Computed values

At the DFT-r2SCAN level, BaSr<sub>2</sub>Pd<sub>2</sub> (P4/mbm) shows an unscreened Drude plasma energy of 1.98 eV, a minimum unscreened plasma energy over polarizations of 1.68 eV, a lowest bulk plasmon energy of 6.62 eV, a plasmonic figure of merit −ε′/ε″ at 633 nm of 0.00, a solar absorptance at zero transmittance of 47 % and a visible light transmission (VLT) through a 10 nm film of 34 %. According to DFT-r2SCAN, Y<sub>4</sub>CoAu<sub>3</sub> (P4/mmm) has an unscreened Drude plasma energy of 4.72 eV, a minimum unscreened plasma energy over polarizations of 4.06 eV, a lowest bulk plasmon energy of 12.30 eV, a plasmonic figure of merit −ε′/ε″ at 633 nm of 0.25, a solar absorptance at zero transmittance of 42 % and a visible light transmission (VLT) through a 10 nm film of 47 %. According to DFT-r2SCAN, Au<sub>4</sub>Zn<sub>3</sub>In (Pmma) has an unscreened Drude plasma energy of 8.03 eV, a minimum unscreened plasma energy over polarizations of 7.76 eV, a lowest bulk plasmon energy of 11.05 eV, a plasmonic figure of merit −ε′/ε″ at 633 nm of 0.92, a solar absorptance at zero transmittance of 20 % and a visible light transmission (VLT) through a 10 nm film of 17 %. At the DFT-r2SCAN level, Hf<sub>3</sub>NbC<sub>2</sub>N<sub>2</sub> (R-3m) shows an unscreened Drude plasma energy of 6.30 eV, a minimum unscreened plasma energy over polarizations of 5.33 eV, a lowest bulk plasmon energy of 2.48 eV, a transparency window width above the plasmon energy of 0.00 eV, a plasmonic figure of merit −ε′/ε″ at 633 nm of 2.5 and a solar absorptance at zero transmittance of 31 %. According to DFT-r2SCAN, Ni<sub>5</sub>RuZn<sub>6</sub> (Cmmm) has an unscreened Drude plasma energy of 4.48 eV, a minimum unscreened plasma energy over polarizations of 4.23 eV, a lowest bulk plasmon energy of 14.25 eV, a plasmonic figure of merit −ε′/ε″ at 633 nm of 0.29, a solar absorptance at zero transmittance of 40 % and a visible light transmission (VLT) through a 10 nm film of 27 %. At the DFT-r2SCAN level, Mg<sub>3</sub>AgIn (Pm-3m) shows an unscreened Drude plasma energy of 6.06 eV, a lowest bulk plasmon energy of 10.84 eV, a plasmonic figure of merit −ε′/ε″ at 633 nm of 1.1, a solar absorptance at zero transmittance of 19 %, a visible light transmission (VLT) through a 10 nm film of 17 % and a ⟨ε<sub>2</sub>^inter⟩ (800–2500 nm) of 67. According to DFT-r2SCAN, Zr<sub>3</sub>PdAu<sub>2</sub>Al<sub>3</sub> (P-62m) has an unscreened Drude plasma energy of 2.58 eV, a minimum unscreened plasma energy over polarizations of 2.13 eV, a lowest bulk plasmon energy of 15.30 eV, a solar absorptance at zero transmittance of 45 %, a visible light transmission (VLT) through a 10 nm film of 22 % and an energy width ΔE of the hyperbolic window of 0.00 eV. According to DFT-r2SCAN, Sr<sub>2</sub>GaGe (P2<sub>1</sub>/m) has an unscreened Drude plasma energy of 2.10 eV, a minimum unscreened plasma energy over polarizations of 1.17 eV, a lowest bulk plasmon energy of 11.71 eV, a solar absorptance at zero transmittance of 58 %, a visible light transmission (VLT) through a 10 nm film of 29 % and an energy width ΔE of the hyperbolic window of 0.21 eV. At the DFT-r2SCAN level, LaCuAuIn (F-43m) shows an unscreened Drude plasma energy of 4.50 eV, a lowest bulk plasmon energy of 12.05 eV, a plasmonic figure of merit −ε′/ε″ at 633 nm of 0.93, a solar absorptance at zero transmittance of 35 %, a visible light transmission (VLT) through a 10 nm film of 40 % and a ⟨ε<sub>2</sub>^inter⟩ (800–2500 nm) of 52. According to DFT-r2SCAN, MgRhAs (P-62m) has an unscreened Drude plasma energy of 4.17 eV, a minimum unscreened plasma energy over polarizations of 1.65 eV, a lowest bulk plasmon energy of 18.55 eV, a solar absorptance at zero transmittance of 46 %, a visible light transmission (VLT) through a 10 nm film of 35 % and an energy width ΔE of the hyperbolic window of 0.62 eV. At the DFT-r2SCAN level, LuNi<sub>4</sub>Au (F-43m) shows an unscreened Drude plasma energy of 3.35 eV, a plasmonic figure of merit −ε′/ε″ at 633 nm of 0.47, a solar absorptance at zero transmittance of 36 %, a visible light transmission (VLT) through a 10 nm film of 23 % and a ⟨ε<sub>2</sub>^inter⟩ (800–2500 nm) of 50. According to DFT-r2SCAN, Ba3Ag3Ga8 (Immm) has an unscreened Drude plasma energy of 3.29 eV, a minimum unscreened plasma energy over polarizations of 3.00 eV, a lowest bulk plasmon energy of 11.11 eV, a solar absorptance at zero transmittance of 41 %, a visible light transmission (VLT) through a 10 nm film of 18 % and an energy width ΔE of the hyperbolic window of 0.00 eV. According to DFT-r2SCAN, Ta<sub>2</sub>CuZn<sub>3</sub> (P6<sub>3</sub>/mmc) has an unscreened Drude plasma energy of 3.45 eV, a minimum unscreened plasma energy over polarizations of 3.38 eV, a lowest bulk plasmon energy of 16.98 eV, a plasmonic figure of merit −ε′/ε″ at 633 nm of 0.31, a solar absorptance at zero transmittance of 41 % and a visible light transmission (VLT) through a 10 nm film of 28 %. At the DFT-r2SCAN level, YPdAl<sub>6</sub> (P4/mmm) shows an unscreened Drude plasma energy of 4.27 eV, a lowest bulk plasmon energy of 15.16 eV, a plasmonic figure of merit −ε′/ε″ at 633 nm of 0.06, a solar absorptance at zero transmittance of 39 %, a visible light transmission (VLT) through a 10 nm film of 17 % and an energy width ΔE of the hyperbolic window of 0.00 eV. According to DFT-r2SCAN, Ca5Pt2Ag (I4/mcm) has an unscreened Drude plasma energy of 2.90 eV, a lowest bulk plasmon energy of 9.76 eV, a plasmonic figure of merit −ε′/ε″ at 633 nm of 0.68, a solar absorptance at zero transmittance of 40 %, a visible light transmission (VLT) through a 10 nm film of 43 % and an energy width ΔE of the hyperbolic window of 0.00 eV. According to DFT-r2SCAN, Sc4MgRh2Zn (R-3m) has an unscreened Drude plasma energy of 3.84 eV, a minimum unscreened plasma energy over polarizations of 3.65 eV, a lowest bulk plasmon energy of 13.14 eV, a solar absorptance at zero transmittance of 46 %, a visible light transmission (VLT) through a 10 nm film of 42 % and an energy width ΔE of the hyperbolic window of 0.00 eV. At the DFT-r2SCAN level, Cu<sub>3</sub>Zn<sub>4</sub>Al (C2/m) shows an unscreened Drude plasma energy of 7.82 eV, a minimum unscreened plasma energy over polarizations of 7.61 eV, a lowest bulk plasmon energy of 14.07 eV, a plasmonic figure of merit −ε′/ε″ at 633 nm of 0.27, a solar absorptance at zero transmittance of 27 % and a visible light transmission (VLT) through a 10 nm film of 13 %. According to DFT-r2SCAN, Au<sub>10</sub>Zn<sub>2</sub>Bi (Fmmm) has an unscreened Drude plasma energy of 5.22 eV, a minimum unscreened plasma energy over polarizations of 4.55 eV, a plasmonic figure of merit −ε′/ε″ at 633 nm of 0.58, a solar absorptance at zero transmittance of 30 %, a visible light transmission (VLT) through a 10 nm film of 28 % and an energy width ΔE of the hyperbolic window of 0.00 eV. At the DFT-r2SCAN level, YIrZn (P-62m) shows an unscreened Drude plasma energy of 3.68 eV, a minimum unscreened plasma energy over polarizations of 3.56 eV, a lowest bulk plasmon energy of 14.03 eV, a plasmonic figure of merit −ε′/ε″ at 633 nm of 0.12, a solar absorptance at zero transmittance of 39 % and a visible light transmission (VLT) through a 10 nm film of 21 %. At the DFT-r2SCAN level, FeIr<sub>3</sub> (Pm-3m) shows an unscreened Drude plasma energy of 5.15 eV, a plasmonic figure of merit −ε′/ε″ at 633 nm of 0.49, a solar absorptance at zero transmittance of 24 %, a visible light transmission (VLT) through a 10 nm film of 8 % and a ⟨ε<sub>2</sub>^inter⟩ (800–2500 nm) of 88. At the DFT-r2SCAN level, Ca<sub>2</sub>Pd<sub>3</sub>Ge (R-3m) shows an unscreened Drude plasma energy of 4.22 eV, a minimum unscreened plasma energy over polarizations of 3.53 eV, a lowest bulk plasmon energy of 10.62 eV, a plasmonic figure of merit −ε′/ε″ at 633 nm of 0.63, a solar absorptance at zero transmittance of 37 % and a visible light transmission (VLT) through a 10 nm film of 35 %. At the DFT-r2SCAN level, BaIr<sub>2</sub>GaGe (I4mm) shows an unscreened Drude plasma energy of 3.81 eV, a minimum unscreened plasma energy over polarizations of 3.09 eV, a lowest bulk plasmon energy of 12.43 eV, a solar absorptance at zero transmittance of 51 %, a visible light transmission (VLT) through a 10 nm film of 31 % and an energy width ΔE of the hyperbolic window of 0.21 eV. At the DFT-r2SCAN level, Mg3Ir2In (Cmmm) shows an unscreened Drude plasma energy of 5.40 eV, a minimum unscreened plasma energy over polarizations of 4.67 eV, a lowest bulk plasmon energy of 15.70 eV, a plasmonic figure of merit −ε′/ε″ at 633 nm of 0.59, a solar absorptance at zero transmittance of 34 % and a visible light transmission (VLT) through a 10 nm film of 32 %. According to DFT-r2SCAN, G-phase Ta<sub>6</sub>Ni<sub>16</sub>Si<sub>7</sub> has an unscreened Drude plasma energy of 1.76 eV, a solar absorptance at zero transmittance of 43 %, a visible light transmission (VLT) through a 10 nm film of 19 % and a ⟨ε<sub>2</sub>^inter⟩ (800–2500 nm) of 44. At the DFT-r2SCAN level, BaPdZnGe2 (I-4m2) shows an unscreened Drude plasma energy of 4.79 eV, a minimum unscreened plasma energy over polarizations of 4.60 eV, a lowest bulk plasmon energy of 10.92 eV, a solar absorptance at zero transmittance of 47 %, a visible light transmission (VLT) through a 10 nm film of 27 % and an energy width ΔE of the hyperbolic window of 0.00 eV. According to DFT-r2SCAN, TiCu4Zn (Pmmm) has an unscreened Drude plasma energy of 5.63 eV, a minimum unscreened plasma energy over polarizations of 4.74 eV, a lowest bulk plasmon energy of 12.76 eV, a plasmonic figure of merit −ε′/ε″ at 633 nm of 0.53, a solar absorptance at zero transmittance of 33 % and a visible light transmission (VLT) through a 10 nm film of 27 %. At the DFT-r2SCAN level, Pt<sub>3</sub>Au<sub>2</sub>Ga<sub>8</sub> (Cmmm) shows an unscreened Drude plasma energy of 5.28 eV, a minimum unscreened plasma energy over polarizations of 4.79 eV, a lowest bulk plasmon energy of 14.84 eV, a plasmonic figure of merit −ε′/ε″ at 633 nm of 0.37, a solar absorptance at zero transmittance of 32 % and a visible light transmission (VLT) through a 10 nm film of 20 %. According to DFT-r2SCAN, LaPd<sub>4</sub>Sn<sub>12</sub> (Im-3) has an unscreened Drude plasma energy of 3.31 eV, a lowest bulk plasmon energy of 13.30 eV, a plasmonic figure of merit −ε′/ε″ at 633 nm of 0.24, a solar absorptance at zero transmittance of 32 %, a visible light transmission (VLT) through a 10 nm film of 14 % and a ⟨ε<sub>2</sub>^inter⟩ (800–2500 nm) of 57. At the DFT-r2SCAN level, ordered RhGa<sub>0.5</sub>Al<sub>0.5</sub> (Pmma) shows an unscreened Drude plasma energy of 4.80 eV, a minimum unscreened plasma energy over polarizations of 4.62 eV, a lowest bulk plasmon energy of 19.64 eV, a solar absorptance at zero transmittance of 48 %, a visible light transmission (VLT) through a 10 nm film of 33 % and an energy width ΔE of the hyperbolic window of 0.00 eV. According to DFT-r2SCAN, Mn<sub>2</sub>Pd<sub>4</sub>AlSn (R-3m) has an unscreened Drude plasma energy of 5.86 eV, a minimum unscreened plasma energy over polarizations of 5.51 eV, a lowest bulk plasmon energy of 13.43 eV, a plasmonic figure of merit −ε′/ε″ at 633 nm of 0.69, a solar absorptance at zero transmittance of 35 % and a visible light transmission (VLT) through a 10 nm film of 49 %. According to DFT-r2SCAN, ScRu6Al5 (Immm) has an unscreened Drude plasma energy of 5.13 eV, a minimum unscreened plasma energy over polarizations of 4.72 eV, a lowest bulk plasmon energy of 20.36 eV, a plasmonic figure of merit −ε′/ε″ at 633 nm of 0.57, a solar absorptance at zero transmittance of 36 % and a visible light transmission (VLT) through a 10 nm film of 52 %. According to DFT-r2SCAN, Sr2Zn4AlGe3 (P-4m2) has an unscreened Drude plasma energy of 4.32 eV, a minimum unscreened plasma energy over polarizations of 1.34 eV, a lowest bulk plasmon energy of 13.51 eV, a solar absorptance at zero transmittance of 46 %, a visible light transmission (VLT) through a 10 nm film of 22 % and an energy width ΔE of the hyperbolic window of 0.26 eV.